Simulation summary

formula  space group  case  method  remark  result
tetragonal MnRu4Pb3  I4/mmm  -  r2SCAN  -  bulk modulus 165 GPa
tetragonal Ba3Ni2O6  I4/mmm  -2.4% biaxial strain in the (100) plane  PBEsol  doubtful: two programs disagree under PBEsol  energy relative to the unstrained cell 7.359 meV/atom
C6H18Cr2N12  R-3  at 4 GPa  HSE06  -  hole mass (harmonic mean over directions) 4.068 m_e; largest spin moment on one atom 2.701 μB
orthorhombic Y4CoTe3  Cmmm  -  SevenNet-l3i5 (machine-learned potential)  -  bulk modulus 52 GPa
tetragonal CaMnSb2  P4/nmm  -1.5% biaxial strain in the (001) plane  SevenNet-l3i5 (machine-learned potential)  -  volume 24.8 Å³ per atom
cubic LiHfCoGe  F-43m  -  PBEsol  -  elastic constant C44 106.0 GPa; Poisson's ratio (Hill average) 0.250; longitudinal speed of sound in a polycrystal 5.175 km/s; transverse speed of sound in a polycrystal 2.988 km/s; elastic Debye temperature 418.9 K
rhombohedral PbSrPBr  R3m  +1.5% uniaxial strain along [1-100]  rev-vdW-DF2  -  volume 31.0 Å³ per atom
monoclinic C6H4BrNO3  P21/c  at 3 GPa  rVV10  doubtful  hole mass (harmonic mean over directions) 0.992 m_e
W5Mn3  I4/mmm  -  HSE06  -  density of states within about 0.2 eV of the Fermi level 0.598 states/eV per atom; spin polarisation near the Fermi level 25.70 %; largest spin moment on one atom 3.559 μB
hexagonal Zr3PtNiAgAl3  P-6  -  mBEEF  -  energy of formation -0.78 eV per atom
orthorhombic BaBF5  Pmn21  +1.5% biaxial strain in the (001) plane  r2SCAN  -  volume 13.7 Å³ per atom
hexagonal Pt5Au  P-62m  -  MN12-L  -  calculated band gap 0.00 eV
cubic Mn4FeRu3Ni4In4  P-43m  -  PBEsol  -  net moment 1.02 μB per atom
trigonal Cs2MoI6  P-3m1  -  r2SCAN  -  density of states within about 0.2 eV of the Fermi level 0.519 states/eV per atom; spin polarisation near the Fermi level 97.82 %; largest spin moment on one atom 1.962 μB
cinnabar-type HgSe  P3221  at 1 GPa  r2SCAN+D3(BJ)  -  lowest optical phonon at the zone centre (negative if imaginary) 30.99 cm⁻¹
tetragonal Zr2NiGa  P4/mmm  -  PBEsol+DMFT  -  largest lasting moment of a d shell in the paramagnet 0.119 μB; largest instantaneous moment of a d shell 1.039 μB; mass enhancement of the quasiparticles 1.126
triclinic LiSeO4  P-1  -  PBEsol  -  bulk modulus 35 GPa
Ti3V2Hf3  Immm  at 4 GPa  r2SCAN  -  volume 17.4 Å³ per atom
tetragonal TaNbAu6Zn4  P4/mmm  at 15 GPa  PET-OMat-S (machine-learned potential)  -  volume 15.2 Å³ per atom
FeCo4Zn2Sn  P4/mmm  -  PBEsol  -  shear modulus (Hill average) 74.66 GPa; Young's modulus (Hill average) 197.9 GPa; elastic constant C11 327.8 GPa; elastic constant C12 73.86 GPa; elastic constant C13 170.4 GPa; elastic constant C33 218.1 GPa
rhombohedral CIN  R3m  -  HSE06+D3  -  volume 28.2 Å³ per atom
monoclinic Co2Pt3Ni3  Pm  -  PBEsol  -  net moment 0.86 μB per atom
MnPd3Au4  Immm  -  BEEF-vdW  doubtful: it includes the strain energy of another functional's geometry  energy of formation -0.16 eV per atom
orthorhombic MgHg3Se3Te  Pmm2  -  LDA  -  reflectance at 589 nm 46.42 %; refractive index at 589 nm 3.972; extinction coefficient at 589 nm 2.222; refractive index at 193 nm 1.180; extinction coefficient at 193 nm 1.537